Simulation summary

Calculations on rhombohedral C12H12CrO6 (R3) with r2SCAN+rVV10 yield an O 2p orbital occupancy per atom of 4.6 and an occupied O 2p band centre relative to the VBM of -5.26 eV.
Calculations on orthorhombic Ce2N3Na (Immm) with HSE06 yield a theoretical smallest valence-to-conduction band separation at the same k-point of 2.46 eV, a theoretical energy gap including spin-orbit interaction of 2.17 eV and a theoretical minimum direct band gap with spin-orbit coupling of 2.42 eV.
With r2SCAN+U, we obtain for triclinic Co2Li5Ni3O10 (P-1) a net spin moment of 0.0 μ_B/atom.
Calculations on SrScBi (I4/mmm) with r2SCAN+rVV10 yield an unsigned quadrupole coupling constant (QCC) of Sc of 18.3 MHz, a maximum scandium nuclear quadrupole resonance (NQR) frequency of 3.64 MHz, a principal EFG component Vzz at the Bi site of 3.40 ×10²¹ V/m², a bismuth electric field gradient (EFG) asymmetry parameter of 0.00, an unsigned quadrupole coupling constant (QCC) of Bi of 34.7 MHz and a maximum bismuth nuclear quadrupole resonance (NQR) frequency of 5.78 MHz.
Calculations on triclinic CsI6In2Pu (P1) with r2SCAN+U yield an E_VBM − E_VBM(opposite spin) of 0.04 eV and a CBM offset between the two spin channels of 1.74 eV.
Calculations on tetragonal As3FSr5 (I4/mcm) with r2SCAN+SOC yield a valence-band spin splitting of 0.00 meV, a linear spin-splitting coefficient for holes of 0.00 eV Å, a SOC-induced conduction-band spin splitting of 0.00 meV and a SOC-induced spin-splitting parameter α (conduction band) of 0.00 eV Å.
Calculations on In3Ga4Sn (Pmmn) with r2SCAN yield an optical absorption per unit volume of a small spherical particle in water between 400 and 700 nm of 4.7 μm²/μm³ and an optical absorption per unit volume of a small spherical particle in water between 700 and 1350 nm of 1.2 μm²/μm³.
With r2SCAN+SOC, we obtain for Rb2AgSnBr5 (Cmc21) a valence-band spin splitting of 28 meV, a SOC-induced conduction-band spin splitting of 40 meV and a SOC-induced spin-splitting parameter α (conduction band) of 0.15 eV Å.
With r2SCAN+U, we obtain for MnCrAsO6 (P42nm) a Pugh's ratio B/G of 1.85, a longitudinal sound velocity of 8.74 km/s, a shear wave velocity of 4.90 km/s, an average acoustic velocity of 5.45 km/s, a ΘD of 769 K and a minimum lattice thermal conductivity of 2.3 W/(m K).
With r2SCAN, we obtain for hexagonal ordered Mg0.25Zn0.75 (P6_3/mmc) a reflectance at a wavelength of 450 nm of 75 %, a reflectance at a wavelength of 550 nm of 70 %, a reflectance at a wavelength of 633 nm of 70 % and a reflectance at a wavelength of 650 nm of 70 %.
Calculations on tetragonal GaHf2Ru5Si2 (P4/mbm) with r2SCAN yield a Hf 5d orbital occupancy per atom of 2.8, a hafnium 5d band centre (filled states only, Fermi level at zero) of -2.75 eV, a Ru 4d orbital occupancy per atom of 7.5, a ruthenium 4d band centre (filled states only, Fermi level at zero) of -2.66 eV, a Ga 4s orbital occupancy per atom of 1.1 and a gallium 4s band centre (filled states only, Fermi level at zero) of -7.14 eV.
With r2SCAN, we obtain for Na3AgS2 (Ibam) a stiffness matrix element C44 of 13.3 GPa, a stiffness matrix element C55 of 14.6 GPa and a stiffness matrix element C66 of 23.6 GPa.
Calculations on orthorhombic BrCe3O4 (Cmcm) with r2SCAN+U yield an avg. Bader charge (Ce) of 2.09 e, an avg. Bader charge (O) of -1.37 e and an avg. Bader charge (Br) of -0.80 e.
Calculations on tetragonal AgLa2PdSb4 (P-4m2) with r2SCAN+rVV10 yield a λ at the reflectance dip of 670 nm and a reflectance at the dip of 40 %.
Calculations on cubic K4Np3O12Pb (Im-3m) with r2SCAN shifted to the HSE06 gap yield a zero-frequency electronic refractive index of 2.14, an electronic part of the relative permittivity (εel) of 4.58, a RI at 589 nm of 2.24, an Abbe no. of 15, a lowest photon energy with direct absorption coefficient α_dir ≥ 1 μm⁻¹ of 3.53 eV and a theoretical optical absorption onset relative to Eg of 0.60 eV.
With r2SCAN+SOC, we obtain for orthorhombic ammonium beryllium phosphate (NH4BePO4) (Pna2_1) a r²SCAN bandgap including SOC of 5.90 eV.
Calculations on trigonal ordered AgGa0.5Al0.5O2 (P-3m1) with r2SCAN yield an Ag 4d orbital occupancy per atom of 9.7, an occupied Ag 4d band centre relative to the VBM of -3.30 eV, a Ga 4s orbital occupancy per atom of 0.5, an occupied Ga 4s band centre relative to the VBM of -6.49 eV, a Ga 4p orbital occupancy per atom of 0.7 and an occupied Ga 4p band centre relative to the VBM of -4.51 eV.
With r2SCAN, we obtain for orthorhombic Al2Mg5Sr (Immm) an unsigned quadrupole coupling constant (QCC) of Al of 0.846 MHz and a maximum aluminum nuclear quadrupole resonance (NQR) frequency of 0.233 MHz.
With r2SCAN+U, we obtain for monoclinic F9Li2Rb3V (C2/m) an energy above the convex hull of 21 meV/atom and a volumetric mass density of 3.69 g/cc.
With r2SCAN, we obtain for tetragonal NiPd2Pt2 (I4/mmm) a Ni atomic magnetic moment μ(Ni) of 1.11 μB, a Pd atomic magnetic moment μ(Pd) of 0.27 μB and a Pt atomic magnetic moment μ(Pt) of 0.38 μB.
Calculations on orthorhombic Ac2BaH8 (Immm) with r2SCAN yield an electron DOS effective mass of 2.9 mₑ, an effective DOS Nc (T = 300 K) of 1.2e+20 per cm³, a splitting between the lowest and second-lowest conduction bands of 1.75 eV, a mh of 0.70 mₑ, a hole DOS mass mdh of 1.2 mₑ and an effective density of states in the valence band at 300 K of 3.5e+19 per cm³.
Calculations on La3Pt3Al8 (C2/m) with r2SCAN yield a mean Bader basin volume V_Bader of La of 21.5 Å³, a mean Bader basin volume V_Bader of Pt of 34.4 Å³ and a mean Bader basin volume V_Bader of Al of 13.6 Å³.
Calculations on orthorhombic AgAuBa2 (Pmc2_1) with r2SCAN yield an avg. Bader charge (Ba) of 1.14 e, an avg. Bader charge (Ag) of -0.97 e and an avg. Bader charge (Au) of -1.31 e.
With r2SCAN, we obtain for tetragonal Sc4Sr (I4/mmm) a logarithmic volume derivative of the magnetic moment of -0.26 and a modulus of hydrostatic compression of 36.7 GPa.